## Rh(Me-amd)(CO)2(ads) → Rh(CH3NC(CH3)NCH2)(CO)2(ads) + H(ads) on the Rh(111) surface precovered with 7.6 CO per nm², 1.57 nm² cell, Me-amd: N,N'-dimethylacetamidinate
harmonic transition-state theory on r²SCAN+rVV10//rev-vdW-DF2 results
remark: the same calculation in rev-vdW-DF2 missed its lab check on clean surfaces' barriers; the slab's lower magnetic state isn't used; may be too fast, as any rise to the separated fragments isn't counted
log10 of the forward rate constant in s⁻¹ (200 °C): 9.1
log10 of the forward rate constant in s⁻¹ (300 °C): 10.2
log10 of the forward rate constant in s⁻¹ (400 °C): 10.9

## reaction Ir(MeCp)(chd)* → Ir(cyclo[C(CH2)CHCHCHCH])(chd)* + H* on Ir(211) precovered with 7.7 NH per nm², 1.82 nm² cell, chd: 1,3-cyclohexadiene
harmonic transition-state theory on optB88-vdW//rev-vdW-DF2 results
remark: the same calculation in rev-vdW-DF2 missed its lab check on clean surfaces' barriers; an adsorbate's ring lies on the surface, and has nearly left its metal; may be too fast, as any rise to the separated fragments isn't counted
log10 of the forward rate constant in s⁻¹ (200 °C): 2.6
log10 of the forward rate constant in s⁻¹ (300 °C): 4.4
log10 of the forward rate constant in s⁻¹ (400 °C): 5.6

## reaction Mo(PhEt)2* + O* → Mo(PhEt)* + cyclo[C(CH2CH3)(O)CHCHCHCHCH]* on Mo(110) precovered with 9.1 O per nm², 1.75 nm² cell, PhEt: ethylbenzene
harmonic transition-state theory on rev-vdW-DF2 results
remark: this method missed its lab check on clean surfaces' barriers; includes a transfer of charge that depends on the cell, and is probably overstated; the path may rise further; only an estimate, as no saddle converged; may be too fast, as any rise to the separated fragments isn't counted
log10 of the forward rate constant in s⁻¹ (200 °C, per site at unit coverages): -4.0
log10 of the forward rate constant in s⁻¹ (300 °C, per site at unit coverages): -1.1
log10 of the forward rate constant in s⁻¹ (400 °C, per site at unit coverages): 0.8

## reaction Ru(cyclo[CH2CHCHCHCHCH])* → Ru* + cyclo[CH2CHCHCHCHCH]* on Ru(0001) precovered with 3.9 CO per nm², in-plane cell area 1.02 nm²
harmonic transition-state theory on optB88-vdW//rev-vdW-DF2 results
remark: the same calculation in rev-vdW-DF2 missed its lab check on clean surfaces' barriers; DFT didn't follow the whole path
log10 of the forward rate constant in s⁻¹ (200 °C): 2.7
log10 of the forward rate constant in s⁻¹ (300 °C): 4.2
log10 of the forward rate constant in s⁻¹ (400 °C): 5.3
log10 of the backward rate constant in s⁻¹ (300 °C, per site at unit coverages): 1.7

## ZrCl3* → ZrCl2* + Cl* step on Al-terminated D0₂₃-ZrAl3(110)
harmonic transition-state theory on optB88-vdW//rev-vdW-DF2 results
remark: the same calculation in rev-vdW-DF2 missed its lab check on barriers
log10 of the forward rate constant in s⁻¹ (200 °C): 8.4
log10 of the forward rate constant in s⁻¹ (300 °C): 9.1
log10 of the forward rate constant in s⁻¹ (400 °C): 9.7
log10 of the backward rate constant in s⁻¹ (300 °C, per site at unit coverages): 7.4

## N2(a) → 2 N(a) step on a NiAl(100) slab with Al termination
harmonic transition-state theory on r²SCAN+rVV10//rev-vdW-DF2 results
remark: the same calculation in rev-vdW-DF2 missed its lab check on barriers
log10 of the forward rate constant in s⁻¹ (200 °C): 3.1
log10 of the forward rate constant in s⁻¹ (300 °C): 4.8
log10 of the forward rate constant in s⁻¹ (400 °C): 6.1
log10 of the backward rate constant in s⁻¹ (300 °C, per site at unit coverages): -15.2
log10 of the reaction probability per collision from the gas (300 °C): -2.5